{"formula": "HCl/Al₃Sc(111) with mixed Al/Sc termination", "xc": "rev-vdW-DF2", "remark": "some starts fell apart, so it may be short-lived", "adsorption-induced change in zero-point energy [eV]": 0.02, "adsorbate net charge from Bader charge analysis [e]": -0.04, "change in work function due to adsorption of one adsorbate per 1.16 nm² [eV]": -0.30, "highest harmonic vibrational frequency of the adsorbate [cm^-1]": 2727}
{"formula": "reaction W(Cp)* → W(cyclo[CCHCHCHCH])* + H* on W(110)", "xc": "r2SCAN+rVV10//rev-vdW-DF2", "remark": "the same calculation in rev-vdW-DF2 missed its lab check", "intrinsic activation energy of the surface step, from the adsorbed reactant [eV]": 0.68}
{"formula": "gas-phase reaction V(NHtBu)4 → V(NH2)(NHtBu)3 + Me2C=CH2", "xc": "ωB97M(2)//PBE0-D3(BJ)", "remark": "not checked against measurements", "Δ‡H at 298 K (one step) [kJ/mol]": 289.2}
{"formula": "the reaction AlH3(N(CH3)3)* → AlH2(N(CH3)3)* + H* on Al-terminated θ-CuAl2(001) precovered with 8.2 Cl per nm²", "case": "1.46 nm² cell", "xc": "r2SCAN+rVV10//rev-vdW-DF2", "remark": "the same calculation in rev-vdW-DF2 missed its lab check on clean surfaces' barriers; the saddle has no imaginary mode on a rigid slab; the surface itself rearranges; the layer rearranges into a higher form than its reference, and a lower one may exist; it binds differently on the clean surface", "coverage-induced shift of the transition-state energy from its clean-surface value, both relative to the gas phase [eV]": -0.24}
{"formula": "Ru(tmm)(CO)₂* → Ru(CO)₂* + tmm* on the Ru(101̄5) surface", "case": "tmm: trimethylenemethane", "xc": "rev-vdW-DF2", "remark": "this method puts whole depositions too far uphill", "energy change of the surface reaction, each species adsorbed on its own [eV]": -0.14}
{"formula": "zinc-blende GaSb", "sg": "F-43m", "case": "Si on Sb's site", "xc": "HSE06 + a hydrogenic model with r2SCAN's band mass", "remark": "an unsure finite-size correction; spin-orbit coupling matters here, and is left out; not checked against measurements", "(0/-) defect level above the top of the valence band [eV]": 0.02, "(0/-) defect level below the bottom of the conduction band [eV]": 0.86, "measured": "GaSb (F-43m): defect level above the valence band = 0.0094 eV (for Si, acceptor), defect level above the valence band = 9.4 meV, or 0.0094 eV (for Si, acceptor, Sb site)"}
{"formula": "Si-doped SrTiO₃ perovskite (1 Si replacing Ti per 4 f.u.)", "case": "stress-free, space group P4/m", "xc": "HSE06 on r2SCAN+rVV10 geometries", "remark": "not checked against measurements", "calculated band-gap energy [eV]": 3.36}
{"formula": "amorphous InGaZnO4 of low density (5.53 g/cm³)", "case": "O atom (bonded to 1 In and 2 Ga; 3.51 Å from the defect) at interstitial H (charge -1; as a hydroxyl; nearest metals Ga at 2.3 Å, Ga at 2.4 Å, Ga at 3.0 Å, Ga at 3.0 Å and Ga at 3.1 Å)", "xc": "LAK on r2SCAN geometries", "remark": "such values missed their lab check; a learned potential made the glass; metals trap two of the electrons, and in HSE06 such forms are almost never as stable as charge +1; includes a lasting rearrangement of the glass", "oxygen-17 quadrupolar coupling C_Q [MHz]": -3.38}